Simulation summary

Q: What does r²SCAN give for Ca3Ga2O6 in I4/mmm?
A: The formation energy per atom is -2.7 eV atom⁻¹.

Q: What does SevenNet-l3i5 (machine-learned potential) give for a neutral vacant F site (site 2 of 2) in PdO2F2 in P-1 (30-site supercell, all Δμ = 0 relative to the elemental phases) (remark: doubtful: it includes the strain energy of another functional's geometry)?
A: The energy of formation is 2.2 eV.

Q: What does GGA-PBEsol give for the CoPTe(010) surface in P2_1/c (5.8 Å thick film)?
A: The surface energy σ is 1.2 J m-2.

Task: estimate the r²SCAN result for a neutral vacant P site (site 1 of 3) in ordered GaP0.75Sb0.25 in P3m1 (32-site supercell, all Δμ = 0 relative to the elemental phases) (remark: doubtful).
Answer: energy of formation 2.3 eV

Task: estimate the PET-OMat-S (machine-learned potential) result for Ag incorporated on the Na sublattice in KNa2BO3 in Pmmn (1 out of 8).
Answer: substitution energy 2.7 eV

Task: estimate the r²SCAN result for the Cu2In2Sb(100) surface in C2/m (4.3 Å thick film) (remark: doubtful: it includes the strain energy of another functional's geometry).
Answer: surface energy σ 0.6 J m-2

Q: What does r²SCAN give for the (110) surface of HfNbIn in I4mm (22.6 Å film)?
A: The workfunction is 4.5 eV.

Task: estimate the r²SCAN result for Cd incorporated on the Zn sublattice in BaCaZnS3 in Cmcm (1 out of 6).
Answer: cell length a 4.103 Å, b-axis lattice constant 13.71 Å, c lattice constant 10.62 Å, mean dopant-site bond length (CN = 4) 2.530 Å and volumetric strain based on volume per atom 1.009 %